DFT-r2SCAN predicts that an In atom (bonded to 5 O; 3.08 Å from the defect) at interstitial H (charge -1; as a hydroxyl; nearest metals Ga at 2.3 Å, In at 2.7 Å, In at 2.8 Å, In at 2.9 Å and In at 3.1 Å) in a-In-Ga-O (cation ratio In:Ga = 3:1) (remark: not checked against measurements; a learned potential made the glass; metals trap two of the electrons, and in HSE06 such forms are almost never as stable as charge +1; includes a lasting rearrangement of the glass; without the cell's charged background, about 0.2 eV higher per unit of positive charge; with the core hole its sign may differ) has an In 1s XPS binding energy shift (initial-state approximation) referenced to the mean of all In sites in the defect-free film of -0.12 eV and an initial-state In 1s core-level binding energy shift relative to the same atom in the defect-free structure of 0.15 eV.
DFT-r2SCAN gives an In atom (bonded to 5 O; 3.84 Å from the defect) at an O vacancy (charge +2; the missing O was bonded to 1 In, 1 Ga and 1 Zn; nearest metals In at 2.1 Å, Ga at 2.1 Å, Zn at 2.4 Å, In at 3.2 Å and Ga at 3.3 Å) in a-In–Ga–Zn–O with cation ratio In:Ga:Zn = 3:1:1 (remark: not checked against measurements; a learned potential made the glass; without the cell's charged background, about 0.2 eV higher per unit of positive charge; with the core hole its sign may differ) an In 1s XPS binding energy shift (initial-state approximation) referenced to the mean of all In sites in the defect-free film of -0.21 eV and an initial-state In 1s core-level binding energy shift relative to the same atom in the defect-free structure of 0.17 eV.